Calculations on C1 N2 Ti2 V1 in P3m1 with DFT (r2SCAN) yield a resistivity times mean free path, ρλ (along c) of 10.85 10⁻¹⁶ Ω m².

Calculations on Mo2N in P42/mnm (on the lattice of Ti2N) with DFT-PBEsol yield a resistivity times mean free path, ρλ (along c) of 6.246 10⁻¹⁶ Ω m².

With DFT (r2SCAN), we obtain for TiAg in P4/nmm (on the lattice of TiCd) a resistivity times mean free path, ρλ (along c) of 13.90 10⁻¹⁶ Ω m².

Calculations on L11 PtCu in R-3m ([0001] axis strained uniaxially by +4.5%) with DFT-PBEsol yield a resistivity times mean free path, ρλ (along c) of 11.35 10⁻¹⁶ Ω m², an energy relative to the unstrained cell of 21.74 meV/atom and a uniaxial stress, positive in tension of 11.09 GPa.

With DFT-PBEsol, we obtain for B1 HfC ([001] axis strained uniaxially by -1.5%) a resistivity times mean free path, ρλ (along c) of 28.70 10⁻¹⁶ Ω m², an energy relative to the unstrained cell of 4.484 meV/atom and a uniaxial stress, positive in tension of -8.105 GPa.

Calculations on L12 TiPd3 in Pm-3m (-0.8% uniaxial strain along [001]) with DFT-PBEsol yield a resistivity times mean free path, ρλ (along c) of 31.96 10⁻¹⁶ Ω m², an energy relative to the unstrained cell of 0.510 meV/atom and a uniaxial stress, positive in tension of -1.473 GPa.

Calculations on Hf1 Mo1 Si4 in P4/mmm with DFT (r2SCAN) yield a resistivity times mean free path, ρλ (along c) of 29.82 10⁻¹⁶ Ω m².

Calculations on MgCNi3 in Pm-3m (+1% biaxial strain in the (001) plane) with DFT-PBEsol yield a resistivity times mean free path, ρλ (along c) of 11.60 10⁻¹⁶ Ω m², an energy relative to the unstrained cell of 2.532 meV/atom and a mean in-plane stress, positive in tension of 3.733 GPa.

With DFT (r2SCAN), we obtain for C1 N2 Nb2 Ti1 in I4/mmm a resistivity times mean free path, ρλ (along c) of 52.55 10⁻¹⁶ Ω m².

With DFT-PBEsol, we obtain for B2 CoAl in Pm-3m a resistivity times mean free path, ρλ (along c) of 17.27 10⁻¹⁶ Ω m².

Calculations on rutile RuO2 (cell parameters taken from RhO2) with DFT (r2SCAN) yield a resistivity times mean free path, ρλ (along c) of 13.86 10⁻¹⁶ Ω m².

With DFT-PBE, we obtain for Ag2 In1 in R-3m a resistivity times mean free path, ρλ (along c) of 9.934 10⁻¹⁶ Ω m².

Calculations on AlB2-type ZrB2 in P6/mmm with DFT-PBEsol yield a resistivity times mean free path, ρλ (along c) of 25.50 10⁻¹⁶ Ω m².

With DFT (r2SCAN), we obtain for ThCr2Si2-type YIr2Si2 a resistivity times mean free path, ρλ (along c) of 11.89 10⁻¹⁶ Ω m².

With DFT-PBEsol, we obtain for NiTe in P63/mmc (on the lattice of PdTe) a resistivity times mean free path, ρλ (along c) of 6.549 10⁻¹⁶ Ω m².

With DFT-PBEsol, we obtain for Be in P63/mmc (at 5 GPa) a resistivity times mean free path, ρλ (along c) of 25.34 10⁻¹⁶ Ω m².